First-principles data

With HISS, we obtain for a C dangling bond (backed by three C, a C on a Si site of the top layer) with B in place of the C near the interface of SiO2 on the polar faces of 4H-SiC (model 4) (1.1 Å into the 4H-SiC from interface 1, the Si face, (0001), of 4H-SiC against SiO2) (remark: one site in one model; not checked against measurements) a passivation reaction energy (negative if exothermic) exchanging atoms with α-rhombohedral B and graphite (Fermi level at mid-gap of 4H-SiC) of -3.05 eV.